Computed values

| Crystal | Symmetry | Case | Functional | Remark | Result |
|---|---|---|---|---|---|
| Al5Ru2Ta | I4/mmm | at 6 gigapascals | WC | - | density of states within about 0.2 eV of the Fermi energy 0.628 states/eV per atom |
| CsMnO4Rb2 | I-4 | same cell size and shape as CsRb2ReO4 | evGW0@r2SCAN | - | calculated electronic band gap 3.27 eV |
| NbWMoTe6 | Cm | - | optB88-vdW | doubtful: it includes the strain energy of another functional's geometry | E_f -0.16 eV per atom |
| CdSeTeZn | Pmm2 | - | DFT-LDA | - | Θ_D (elastic) 208.7 K |
| CsRb3Pd2H8 | P-4 | at 1 GPa | hybrid DFT (HSE06) | - | volume 20.9 Å3/atom |
| CuRuW | I4mm | (110) plane strained biaxially by -1% | DFT (PBEsol) | - | volume 13.4 Å3/atom |
| Se3Te3TiZr2 | P3m1 | - | rev-vdW-DF2 | - | reflectance at 589 nm 42.18 %; refractive index at a wavelength of 589 nm 2.656; optical constant k at λ = 589 nm 2.238; refractive index at a wavelength of 193 nm 1.713; optical constant k at λ = 193 nm 1.724 |
| C2HfN2W3 | R-3m | same cell size and shape as HfTi3C2N2 | DFT (r2SCAN) | - | density of states within about 0.2 eV of the Fermi energy 0.544 states/eV per atom |